Computed values

crystal; space group; method; remark; result
MgZnS2; R3m; r2SCAN meta-GGA; signs depend on the cell's orientation; "d15 5.6 pC/N; d22 1.6 pC/N; d31 1.5 pC/N; d33 -3.0 pC/N"
monoclinic Ca2CrO3(PO4); Cm; r2SCAN+U and HSE06; signs depend on the cell's orientation; "d31 1.4 pC/N; d32 -2.5 pC/N; d33 0.7 pC/N; d35 0.2 pC/N"
tetragonal MgP2; P43212; r2SCAN meta-GGA; signs depend on the cell's orientation; d14 0.5 pC/N
Be2Ge2AsP3; C2; r2SCAN meta-GGA; signs depend on the cell's orientation; "d14 0.9 pC/N; d16 -1.4 pC/N; d21 -0.8 pC/N; d22 0.0 pC/N; d23 0.5 pC/N; d25 1.2 pC/N"
monoclinic Sr3HfV2O9; C2; r2SCAN+U and HSE06; signs depend on the cell's orientation; "d14 12.6 pC/N; d16 7.8 pC/N; d21 1.2 pC/N; d22 4.1 pC/N; d23 1.0 pC/N; d25 6.5 pC/N"
minyulite (KAl2(PO4)2(OH)·4H2O); -; r2SCAN+rVV10 and r2SCAN; signs depend on the cell's orientation; "d15 -13.7 pC/N; d24 -23.9 pC/N; d31 -1.4 pC/N; d32 1.5 pC/N; d33 -8.0 pC/N"
triclinic CuMg2TeO6; P1; r2SCAN and HSE06; signs depend on the cell's orientation; "d31 -2.0 pC/N; d32 6.7 pC/N; d33 -0.3 pC/N; d34 -19.1 pC/N; d35 3.0 pC/N; d36 -1.3 pC/N"
monoclinic CuCoTeO6; Pc; r2SCAN+U and HSE06; signs depend on the cell's orientation; "d11 -1.3 pC/N; d12 1.8 pC/N; d13 0.0 pC/N; d15 1.2 pC/N; d24 1.5 pC/N; d26 0.2 pC/N"
monoclinic Sn3GeO5; P21; r2SCAN meta-GGA; signs depend on the cell's orientation; "d34 -27.3 pC/N; d36 6.0 pC/N"
orthorhombic BaZnSnS4; Fdd2; r2SCAN+rVV10 and r2SCAN; signs depend on the cell's orientation; "d15 -1.2 pC/N; d24 -0.5 pC/N; d31 1.2 pC/N; d32 -0.6 pC/N; d33 -0.5 pC/N"
orthorhombic Bi2OSe2; Cmc21; r2SCAN+rVV10 and r2SCAN; signs depend on the cell's orientation; "d15 -43.5 pC/N; d24 -9.2 pC/N; d31 -5.2 pC/N; d32 29.3 pC/N; d33 -42.7 pC/N"
tetragonal Be2SnGeP4; I-4; r2SCAN meta-GGA; signs depend on the cell's orientation; "d14 -1.2 pC/N; d15 -0.1 pC/N; d31 -0.2 pC/N; d36 -1.0 pC/N"
Ba3V2O3S4; P63; r2SCAN and PBEsol+U; signs depend on the cell's orientation; "d14 6.1 pC/N; d15 -4.3 pC/N; d31 -3.8 pC/N; d33 6.7 pC/N"
paralstonite barium calcium carbonate; -; r2SCAN meta-GGA; signs depend on the cell's orientation; "d11 -0.4 pC/N; d14 0.0 pC/N"
monoclinic aluminium telluride (Al2Te3); Cc; r2SCAN+rVV10 and r2SCAN; signs depend on the cell's orientation; "d31 -0.7 pC/N; d32 -0.4 pC/N; d33 -0.2 pC/N; d35 0.3 pC/N"
tetragonal AgAlSnSe4; I-4; r2SCAN+rVV10 and r2SCAN; signs depend on the cell's orientation; "d14 -8.3 pC/N; d15 -0.3 pC/N; d31 2.3 pC/N; d36 -10.8 pC/N"
monoclinic B2S2O9; C2; r2SCAN+rVV10 and r2SCAN; signs depend on the cell's orientation; "d14 2.5 pC/N; d16 -1.1 pC/N; d21 -0.2 pC/N; d22 -1.3 pC/N; d23 -1.6 pC/N; d25 -0.9 pC/N"
tetragonal LaBiV2O8; I-4m2; r2SCAN meta-GGA; signs depend on the cell's orientation; "d15 22.2 pC/N; d31 10.8 pC/N"
tetragonal Ca2ThSi8O20; I422; r2SCAN meta-GGA; signs depend on the cell's orientation; d14 2.0 pC/N
CaZrSi2O7; C2; r2SCAN meta-GGA; signs depend on the cell's orientation; "d14 6.0 pC/N; d16 5.0 pC/N; d21 1.0 pC/N; d22 -0.4 pC/N; d23 -1.5 pC/N; d25 1.4 pC/N"
chalcopyrite copper iron sulfide; -; r2SCAN and HSE06; signs depend on the cell's orientation; "d14 -0.9 pC/N; d36 2.5 pC/N"
MgSb2F12; C2; r2SCAN+rVV10 and r2SCAN; signs depend on the cell's orientation; "d14 3.6 pC/N; d16 2.7 pC/N; d21 1.3 pC/N; d22 -1.4 pC/N; d23 0.1 pC/N; d25 -3.2 pC/N"
monoclinic NiCO4; P21; r2SCAN+U and HSE06; signs depend on the cell's orientation; "d34 -0.3 pC/N; d36 -0.3 pC/N"
monoclinic Se2S; C2; r2SCAN+rVV10 and r2SCAN; signs depend on the cell's orientation; "d14 -43.6 pC/N; d16 141 pC/N; d21 49.5 pC/N; d22 -31.1 pC/N; d23 -3.0 pC/N; d25 35.9 pC/N"